{"formula": "CrSbSe", "sg": "P2_13", "xc": "GGA-PBEsol", "min. optical phonon freq. at Γ (imag. as negative) [cm⁻¹]": 78.15}
{"formula": "(1 0 1) PbBaCl4 surface", "sg": "P4/mmm", "case": "film 4.1 angstroms in thickness", "xc": "HSE", "ionisation energy [eV]": 7.6}
{"formula": "zircon-type VScO4", "case": "tellurium at the vanadium position, substituted fraction x = 1/8", "xc": "r²SCAN", "net spin magnetic moment per cell [μB]": 1, "largest local spin magnetic moment μ_spin [μB]": 0.160}
{"formula": "Zn2Pd8Se", "sg": "P4/mmm", "case": "bromine at the selenium position, substituted fraction x = 1/4", "xc": "r²SCAN", "ΔE_sub [eV]": 1.5}
{"formula": "RuHf2Si2", "sg": "C2/m", "xc": "r²SCAN+SOC", "N(E) within ~0.4 eV of EF [states/eV per atom]": 0.437}
{"formula": "(1 0 0) ScY2Ge2 surface", "sg": "P4/mbm", "case": "film 3.6 angstroms in thickness", "xc": "GGA-PBEsol", "surface energy γ [J m-2]": 1.7}
{"formula": "(1 0 0) Zn2Ag2Ca surface", "sg": "I4/mmm", "case": "film 4.2 angstroms in thickness", "xc": "DFT-LDA", "remark": "doubtful: it includes the strain energy of another functional's geometry", "surface energy γ [J m-2]": 1.0}
{"formula": "YLaS2", "sg": "R-3m", "case": "neutral lanthanum vacancy defect, simulation box of 28 atoms", "xc": "MS0", "N(E) within ~0.4 eV of EF [states/eV per atom]": 0.406}
{"formula": "(1 0 0) CdCaBaPAs surface", "sg": "Cmc2_1", "case": "film 6.5 angstroms in thickness", "xc": "r²SCAN", "calculated energy gap [eV]": 0.7}
{"formula": "Zr2PtGa2", "sg": "P4/mbm", "xc": "r²SCAN", "N(E) within ~0.2 eV of EF [states/eV per atom]": 0.310}
{"formula": "PdCs2H2", "sg": "Pnnm", "case": "gold at the palladium position, substituted fraction x = 1/6", "xc": "GGA-PBEsol", "ΔE_sub [eV]": 0.5}
{"formula": "V2IrRh5", "sg": "Amm2", "xc": "HSE", "ΔEf [eV per atom]": -0.5}
{"formula": "PtRh2Ru7", "sg": "P-6m2", "case": "silver at the ruthenium position (site 3 of 4), 14.3% Ag doping", "xc": "WC", "N(E) within ~0.4 eV of EF [states/eV per atom]": 1.033}
{"formula": "ZrSc2Ba3O9", "sg": "P-3m1", "case": "titanium at the scandium position, substituted fraction x = 1/4", "xc": "SevenNet-0 (machine-learned potential)", "ΔE_sub [eV]": -1.7}
{"formula": "CaAg2GeS4", "sg": "I222", "case": "(100) surface, 6.8 Å film", "xc": "BEEF-vdW", "CBM depth below vacuum [eV]": 4.6}
{"formula": "(1 1 0) SnCuRhTi surface", "sg": "F-43m", "case": "film 4.4 angstroms in thickness", "xc": "HISS+SOC", "remark": "doubtful: it includes the strain energy of another functional's geometry", "surface energy γ [J m-2]": 1.7}